Computed values

PBEsol on HSE06 geometries gives interstitial H (charge -1; 3.1 Å into the amorphous SiO2 from the interface at the Si face (0001) of 4H-SiC; nearest its centre are H at 0.0 Å, Si at 1.5 Å and O at 2.2 Å) in a stack of nitrided SiO₂/4H-SiC (polar faces) (remark: atoms' shifts narrowly missed their lab check; one small model of the interface) an initial-state Si 2p binding-energy shift caused by the defect (one atom 1.5 Å from the defect's centre) of -1.21 eV, an initial-state O 1s binding-energy shift caused by the defect (one atom 2.2 Å from the defect's centre) of -1.36 eV, an initial-state O 1s binding-energy shift caused by the defect (one atom 2.3 Å from the defect's centre) of -1.52 eV, an initial-state O 1s binding-energy shift caused by the defect (one atom 2.4 Å from the defect's centre) of -1.20 eV, an initial-state Si 2p binding-energy shift caused by the defect (one atom 2.5 Å from the defect's centre) of -0.93 eV and an initial-state O 1s binding-energy shift caused by the defect (one atom 2.6 Å from the defect's centre) of -0.66 eV.
PBEsol on HSE06 geometries gives interstitial O (charge 0; 7.9 Å into the Si from the interface; nearest its centre are O at 0.0 Å, Si at 1.6 Å and Si at 1.6 Å) in a stack of Si(110) with an overlayer of SiO₂ (remark: atoms' shifts narrowly missed their lab check; one small model of the interface) an initial-state Si 2p binding-energy shift caused by the defect (mean over 2 atoms 1.6 Å from the defect's centre) of 0.22 eV, an initial-state Si 2p binding-energy shift caused by the defect (one atom 2.9 Å from the defect's centre) of -0.17 eV, an initial-state Si 2p binding-energy shift caused by the defect (mean over 2 atoms 3.0 Å from the defect's centre) of -0.17 eV, an initial-state Si 2p binding-energy shift caused by the defect (mean over 2 atoms 3.2 Å from the defect's centre) of -0.14 eV, an initial-state Si 2p binding-energy shift caused by the defect (one atom 3.3 Å from the defect's centre) of -0.12 eV and an initial-state Si 2p binding-energy shift caused by the defect (mean over 4 atoms 3.7 Å from the defect's centre) of 0.06 eV.